## Ag1 Co1 Ru6 (Pm-3, cubic)
MACE-MPA-0 (machine-learned potential) results
cell volume per atom: 14.3 A^3/atom

## BaCoF6 (R-3m)
PET-OMat-S (machine-learned potential) results
remark: without LO-TO splitting
highest Γ-point phonon frequency: 571 cm-1

## InSbCl6 (C2/m)
GGA-PBEsol results
cell volume per atom: 29.0 A^3/atom

## CsKUBr6 (F-43m), +0.5% biaxial strain in the (111) plane
GGA-PBEsol results
remark: doubtful
density of electronic states g(E) within roughly 0.2 eV on either side of the Fermi level: 1.110 states/eV per atom
DOS spin polarization near EF: 100 %